Calculated properties

* rhombohedral Na4CaSb2 (R-3m, #166): PET-OMAD-S (machine-learned potential) C44 13.33 GPa, Poisson's ratio from the Hill-averaged bulk and shear moduli 0.248, polycrystalline longitudinal sound velocity 3.676 km/s, shear sound speed (polycrystalline) 2.128 km/s, elastic-constant Debye temperature T_D 231.7 K